According to RPBE ΔSCF on r²SCAN+rVV10 geometries, a surface Rh atom (bonded to H and 9 Rh, and to C of the adsorbate; 0.1 Å above the adsorbate-free surface's top heavy atom) beside the adsorbed product of the step NMe2* → MeN=CH2* + H* (earlier: NMe2 is adsorbed alone) on clean Rh(111) (adsorbate coverage of 1.01 per nm²) (remark: its lab check passed, but had no case like this; the product may have lower forms) has a core-level Rh 3d5/2 binding energy (from the Fermi level, calibrated to one measured line) of 307.19 eV and a core-level Rh 3d5/2 binding-energy shift (relative to the substrate's own line) of -0.03 eV.